We ran r2SCAN+rVV10 with HSE06 band edges on Co_W in 2H-WS2 in P63/mmc, no. 194 (remark: a charge may not be stable; this method missed its lab check) and found that its highest stable charge is 1 e.
When the aqueous species Hg(C3H4N2)(OH)(H2O)⁺ (T-shaped, singlet, ligand bound by 1 ring N, protonated at ring N; ligand, in any protonation state: pyrazole) is calculated with ωB97M-V/SMD//B3LYP-D4 with no outer waters, the intrinsic atomic orbital charge on Hg is 1.35 e, the intrinsic atomic orbital charge on the pyrazole ligand is 0.27 e, the intrinsic atomic orbital charge on the hydroxide ligand is -0.64 e, the intrinsic atomic orbital charge on the water ligand is 0.02 e and the intrinsic atomic orbital charge on the most positive H is 0.422 e.
When a two-atom system of uncharged Se and Pt in free space (lowest-lying state found, measured from the free-atom dissociation limit) is calculated with scalar-relativistic PBE0 (remark: not checked against measurements), the interaction energy (0.35 Å apart) is 9070.4 eV, the interaction energy (0.4 Å apart) is 6229.3 eV, the interaction energy (0.45 Å apart) is 4396.5 eV, the interaction energy (0.5 Å apart) is 3135.9 eV, the interaction energy (0.6 Å apart) is 1642.9 eV and the interaction energy (0.7 Å apart) is 926.2 eV.
When a Pca2_1 HfO2 (010) slab in vacuum (6 cation layers) (P ∥ c, 2 NH3(ads) per face, 26 Å² cell) is calculated with PBEsol on r2SCAN+rVV10 geometries (remark: not checked against measurements), the surface energy (mean of both faces, relative to the crystal and free NH3 at 0 K) is 0.53 J/m2, the energy relative to the bulk monoclinic (P21/c) phase and free NH3 at 0 K is 204.2 meV per cation, the energy of the crystal that it was cut from relative to the bulk monoclinic (P21/c) phase is 60.0 meV per cation and the energy change from the bare film (per NH3 taken up, negative if favorable) is -1.141 eV.